Crystal & Symmetry & Theory & Color coordinate L* & Redness (a*) & CIELAB yellow-blue coordinate b* & Chroma in the CIE L*a*b* colour space \\
\hline
Y2AlB2 & Cmmm & DFT-r2SCAN & 73 & -1 & -2 & 2 \\
Y5SbTe4 & I4/mmm & r²SCAN+rVV10 & 53 & 3 & -3 & 4 \\
PtCoFe2 & P4/mmm & DFT-r2SCAN & 84 & 1 & 2 & 2 \\
AlAgSc2 & Fm-3m & DFT-r2SCAN & 74 & 1 & 4 & 4 \\
Ru2MnNb & Fm-3m & DFT-r2SCAN & 81 & -1 & -3 & 3 \\
CoFeHfSc & F-43m & DFT-r2SCAN & 75 & 4 & 0.00 & 4 \\
Zr2Se3 & P-31c & DFT-r2SCAN & 56 & 2 & -8 & 8 \\
Ga2AgMg & P4/mmm & DFT-r2SCAN & 90 & -1 & -1 & 2 \\
Y2Rh5Zn2Ga & P4/mbm & DFT-r2SCAN & 78 & 1 & 9 & 9 \\
CaSn3S4 & Cmmm & DFT-r2SCAN & 70 & 0.00 & -2 & 2 \\
Pb2MgReO6 & Fm-3m & DFT-r2SCAN & 53 & 0.00 & -10 & 10 \\
Al4Ag6Ba & P-6m2 & DFT-r2SCAN & 84 & 3 & 1 & 3 \\
Zn2Ca2Si3 & Cmcm & DFT-r2SCAN & 74 & 2 & -5 & 6 \\
Ga8Zn3La3 & C2/m & DFT-r2SCAN & 83 & 0.00 & 2 & 2 \\
Bi4SnSr2 & P-4m2 & r²SCAN+rVV10 & 70 & 7 & -12 & 14 \\
Ni8Ga & I4/mmm & DFT-r2SCAN & 85 & -1 & 4 & 4 \\
Y3Zn2Al & P-3m1 & DFT-r2SCAN & 78 & -1 & 1 & 1 \\
MgY3Ca3Se8 & R-3m & r²SCAN+rVV10 & 47 & -1 & -7 & 7 \\
Y2RuRh3Si4 & P-4m2 & DFT-r2SCAN & 77 & -1 & 9 & 9 \\
Mn2TaAl & Fm-3m & DFT-r2SCAN & 73 & 5 & -6 & 7 \\
Mo3PtCuN & P213 & DFT-r2SCAN & 84 & 0.00 & 3 & 3 \\
CuGe2SiAs4 & Fmm2 & DFT-r2SCAN & 70 & -2 & -3 & 4 \\
RhMnTi4 & P4/mmm & DFT-r2SCAN & 80 & 1 & 5 & 5 \\
AuNi2Fe & Pmmm & DFT-r2SCAN & 85 & -1 & 3 & 3 \\
Y5ON4 & Immm & DFT-r2SCAN & 36 & -6 & -24 & 25 \\
Pt5HfSc4 & P4/mmm & DFT-r2SCAN & 77 & -5 & 47 & 47 \\
MgPtIn2 & Cmcm & DFT-r2SCAN & 79 & 0.00 & -1 & 1 \\
AuSb2Te & R-3m & r²SCAN+rVV10 & 94 & 1 & 1 & 1 \\
BaCu2Bi2 & P4/nmm & r²SCAN+rVV10 & 74 & 0.00 & -3 & 3 \\
Ga2PdNiCa & I-4m2 & DFT-r2SCAN & 82 & -1 & 6 & 7 \\
Mo3Al2GeSi3 & C2 & DFT-r2SCAN & 74 & 1 & 0.00 & 1 \\
YbCaAsBr & R3m & r²SCAN+rVV10 & 55 & -2 & -6 & 6 \\